Crystal & System & Functional & Remark & Result \\
\hline
amorphous Ta2O5 & reaction Ta-O + CH3OH → Ta-OCH3 + H-O of one molecule with one Ta-O bond, at one 2.11 Å bond picked as typical, with the attacked Ta bonded to 6 O, and the leaving O to 3 Ta at angles of 104° and 127° to the bond & PBE0-D3(BJ) on r2SCAN+rVV10 geometries & a learned potential made the glass; the attacked bond doesn't fully break & computed supercell bandgap at the Γ point in the transition state 5.40 eV; computed zone-center band gap of the reacted supercell 5.45 eV \\
GeS₂ glass & reaction S-S + HCl → S-Cl + H-S of one molecule with one S-S bond, at one 2.06 Å bond picked for a low product, with the attacked S bonded to 1 S and 1 Ge, and the leaving S to 1 S and 1 Ge at an angle of 114° to the bond & r2SCAN+rVV10 & a learned potential made the glass & computed gamma-point energy gap of the simulation cell before exposure to the molecule 1.48 eV; computed supercell band gap at Γ with the unreacted molecule nearby 1.50 eV; computed supercell bandgap at the Γ point in the transition state 0.96 eV; computed zone-center band gap of the reacted supercell 1.47 eV \\
GeSe glass & reaction Ge-Se + NH3 → Ge-NH2 + H-Se of one molecule with one Ge-Se bond, attack on Ge bonded to 2 Se and 2 Ge at one representative 2.4 Å bond, leaving Se bonded to 2 Ge, 96° bond angle at that Se & PBE0-D3(BJ) on r2SCAN+rVV10 geometries & a learned potential made the glass; the attacked bond doesn't fully break & computed zone-center band gap of the reacted supercell 1.84 eV \\
Hf₂Si₂O₅N₂ glass & reaction Hf-O + HCl → Hf-Cl + H-O of one molecule with one Hf-O bond, for scission of one 2.24 Å bond chosen for a low saddle-point energy, between the attacked Hf (bonded to 3 O, 2 N) and the leaving O (bonded to 1 Si, 2 Hf, at 110° and 112° to the bond) & PBE0-D3(BJ) on r2SCAN+rVV10 geometries & a learned potential made the glass & computed gamma-point energy gap of the simulation cell before exposure to the molecule 4.85 eV \\
As₂Se₃ glass & reaction As-Se + HF → As-F + H-Se of one molecule with one As-Se bond, at a typical As–Se–As linkage of 106°, breaking bond 2.4 Å, target As bonded to 3 Se, leaving Se to 2 As & PBE0-D3(BJ) on r2SCAN+rVV10 geometries & a learned potential made the glass; the highest of 2 saddles; a higher saddle may lie on the way & computed supercell bandgap at the Γ point in the transition state 2.52 eV \\
amorphous TiSi2O6 & reaction Si-O + NH3 → Si-NH2 + H-O of one molecule with one Si-O bond, at one 1.64 Å bond picked for a low transition state, with the attacked Si bonded to 4 O, and the leaving O to 1 Si and 1 Ti at an angle of 140° to the bond & r2SCAN+rVV10 & a learned potential made the glass & computed gamma-point energy gap of the simulation cell before exposure to the molecule 3.83 eV; computed supercell band gap at Γ with the unreacted molecule nearby 3.74 eV; computed supercell bandgap at the Γ point in the transition state 3.82 eV; computed zone-center band gap of the reacted supercell 4.05 eV \\
WO₃ glass & reaction W-O + H2O → W-OH + H-O of one molecule with one W-O bond, at a typical W–O–W linkage of 112°, breaking bond 1.83 Å, target W bonded to 6 O, leaving O to 2 W & PBE0-D3(BJ) on r2SCAN+rVV10 geometries & a learned potential made the glass; its cells are open ones, with large voids; the attacked bond doesn't fully break & computed supercell bandgap at the Γ point in the transition state 4.07 eV; computed zone-center band gap of the reacted supercell 4.19 eV \\
amorphous MgSiO3 & reaction Mg-O + H2 → Mg-H + H-O of one molecule with one Mg-O bond, at one 2.01 Å bond picked for a low transition state, with the attacked Mg bonded to 4 O, and the leaving O to 1 Si and 3 Mg at angles of 88°, 91° and 122° to the bond & PBE0-D3(BJ) on r2SCAN+rVV10 geometries & a learned potential made the glass; a higher saddle may lie on the way & computed supercell bandgap at the Γ point in the transition state 5.70 eV \\
amorphous ZnSnO3 & reaction Zn-O + H2 → Zn-H + H-O of one molecule with one Zn-O bond, at one 2 Å bond picked for a low transition state, with the attacked Zn bonded to 4 O, and the leaving O to 1 Zn and 2 Sn at angles of 102° and 117° to the bond & PBE0-D3(BJ) on r2SCAN+rVV10 geometries & a learned potential made the glass & computed gamma-point energy gap of the simulation cell before exposure to the molecule 3.13 eV; computed supercell band gap at Γ with the unreacted molecule nearby 3.23 eV \\
amorphous In2O3 & reaction In-O + HBr → In-Br + H-O of one molecule with one In-O bond, at one 2.19 Å bond picked as typical, with the attacked In bonded to 6 O, and the leaving O to 4 In at angles of 97°, 98° and 99° to the bond & PBE0-D3(BJ) on r2SCAN+rVV10 geometries & a learned potential made the glass & computed gamma-point energy gap of the simulation cell before exposure to the molecule 2.79 eV \\
InGaZnO₄ glass & reaction In-O + H2S → In-SH + H-O of one molecule with one In-O bond, for one 2.12 Å bond chosen as representative, with 5 O around the In under attack and 4 In around the leaving O, at 90°, 99° and 117° to the bond & PBE0-D3(BJ) on r2SCAN+rVV10 geometries & a learned potential made the glass & computed gamma-point energy gap of the simulation cell before exposure to the molecule 3.24 eV; computed supercell band gap at Γ with the unreacted molecule nearby 3.00 eV \\
Zn₂SiO₄ glass & reaction Zn-O + HCl → Zn-Cl + H-O of one molecule with one Zn-O bond, attack at the Zn of one ZnO4 unit, on a typical 1.87 Å bond whose leaving O is linked to 1 Si and 2 Zn at 111° and 127° to it & PBE0-D3(BJ) on r2SCAN+rVV10 geometries & a learned potential made the glass & computed gamma-point energy gap of the simulation cell before exposure to the molecule 4.85 eV \\
borophosphosilicate glass (BPSG) with 3 B and 2 P atoms per 14 Si atoms (Si₂₈B₆P₄O₇₅ cell) & reaction B-O + HBr → B-Br + H-O of one molecule with one B-O bond, at a representative 1.35 Å B–O bond, attacked B coordinated by 3 O, leaving O by 1 B and 1 Si, B–O–Si angle 142° & PBE0-D3(BJ) on r2SCAN+rVV10 geometries & the glass is a bond-switching model; the highest of 2 saddles & computed supercell bandgap at the Γ point in the transition state 6.57 eV \\
LaAlO₃ glass & reaction Al-O + HCl → Al-Cl + H-O of one molecule with one Al-O bond, one typical bond, r(Al–O) = 1.76 Å, CN(attacked Al) = 4 O, CN(leaving O) = 2 Al + 1 La, θ at O = 120°, 134° relative to the bond & r2SCAN+rVV10 & a learned potential made the glass; the molecule falls apart with no barrier; the attacked bond doesn't fully break & computed zone-center band gap of the reacted supercell 3.96 eV \\
amorphous SiO_x (x = 1.75) in a supercell of composition Si₄₀O₇₀ & reaction Si-O + HBr → Si-Br + H-O of one molecule with one Si-O bond, at a typical Si–O–Si linkage of 127°, breaking bond 1.62 Å, target Si bonded to 4 O, leaving O to 2 Si & PBE0-D3(BJ) on r2SCAN+rVV10 geometries & the glass is a bond-switching model; the attacked bond doesn't fully break & computed supercell bandgap at the Γ point in the transition state 6.38 eV; computed zone-center band gap of the reacted supercell 6.53 eV \\
GeSe₂ glass & reaction Ge-Se + H2O → Ge-OH + H-Se of one molecule with one Ge-Se bond, single reaction site picked for a low TS: breaking bond 2.41 Å, first shell of attacked Ge 4 Se, first shell of leaving Se 2 Ge, angle at leaving atom 108° & PBE0-D3(BJ) on r2SCAN+rVV10 geometries & a learned potential made the glass & computed gamma-point energy gap of the simulation cell before exposure to the molecule 2.25 eV; computed supercell band gap at Γ with the unreacted molecule nearby 2.24 eV; computed zone-center band gap of the reacted supercell 2.25 eV \\
Si₂N₂O glass & reaction Si-O + CH3OH → Si-OCH3 + H-O of one molecule with one Si-O bond, one bond selected for low ETS, r = 1.63 Å, θ(Si–O–Si) = 122°, nearest neighbors of attacked Si: 3 O and 1 N, of leaving O: 2 Si & PBE0-D3(BJ) on r2SCAN+rVV10 geometries & a learned potential made the glass & computed gamma-point energy gap of the simulation cell before exposure to the molecule 5.91 eV; computed supercell band gap at Γ with the unreacted molecule nearby 5.97 eV \\
low-density amorphous SiO₂ & reaction Si-O + H2 → Si-H + H-O of one molecule with one Si-O bond, at a typical Si–O–Si linkage of 129°, breaking bond 1.62 Å, target Si bonded to 4 O, leaving O to 2 Si & PBE0-D3(BJ) on r2SCAN+rVV10 geometries & the glass is a bond-switching model & computed gamma-point energy gap of the simulation cell before exposure to the molecule 8.21 eV; computed supercell band gap at Γ with the unreacted molecule nearby 8.26 eV; computed supercell bandgap at the Γ point in the transition state 7.30 eV; computed zone-center band gap of the reacted supercell 8.07 eV \\
amorphous SiOCN (hydrogen content 11 at.%, cell composition Si₄₀O₄₀N₁₈C₁₀H₁₄) & reaction Si-C + HBr → Si-Br + H-C of one molecule with one Si-C bond, one typical scissile bond of 1.86 Å, first coordination shell of the attacked Si: 2 O, 1 N, 1 C, of the leaving C: 2 H, 2 Si at 109°, 110° and 112° from the bond & PBE0-D3(BJ) on r2SCAN+rVV10 geometries & the glass is a bond-switching model & computed gamma-point energy gap of the simulation cell before exposure to the molecule 6.46 eV; computed supercell band gap at Γ with the unreacted molecule nearby 6.47 eV; computed zone-center band gap of the reacted supercell 6.30 eV \\
HfSiO₄ glass & reaction Hf-O + HBr → Hf-Br + H-O of one molecule with one Hf-O bond, for a single site chosen for its low-energy transition state, bond length 2.01 Å, the Hf under attack bound to 6 O and the departing O to 1 Si and 1 Hf at 103° to that bond & PBE0-D3(BJ) on r2SCAN+rVV10 geometries & a learned potential made the glass & computed gamma-point energy gap of the simulation cell before exposure to the molecule 6.71 eV \\
SnO₂ glass & reaction Sn-O + HBr → Sn-Br + H-O of one molecule with one Sn-O bond, single reaction site picked for a low TS: breaking bond 1.93 Å, first shell of attacked Sn 5 O, first shell of leaving O 2 Sn, angle at leaving atom 128° & r2SCAN+rVV10 & a learned potential made the glass; the molecule falls apart with no barrier; the attacked bond doesn't fully break & computed zone-center band gap of the reacted supercell 0.87 eV \\
CaMgSi₂O₆ glass & reaction Si-O + HF → Si-F + H-O of one molecule with one Si-O bond, at one 1.6 Å bond picked as typical, with the attacked Si bonded to 4 O, and the leaving O to 1 Si, 1 Mg and 1 Ca at angles of 118° and 144° to the bond & PBE0-D3(BJ) on r2SCAN+rVV10 geometries & a learned potential made the glass & computed gamma-point energy gap of the simulation cell before exposure to the molecule 6.59 eV \\
amorphous SiO₂ with one OH group per six Si atoms (Si₃₆O₇₅H₆ model) & reaction Si-OH + H2S → Si-SH + H2O of one molecule with one Si-OH bond, attack at Si with 4 O nearest neighbors, breaking a typical 1.62 Å bond to O, which has 1 H and 1 Si as neighbors and a bond angle of 114° & PBE0-D3(BJ) on r2SCAN+rVV10 geometries & the glass is a bond-switching model & computed gamma-point energy gap of the simulation cell before exposure to the molecule 8.18 eV; computed supercell band gap at Γ with the unreacted molecule nearby 6.54 eV; computed zone-center band gap of the reacted supercell 6.53 eV \\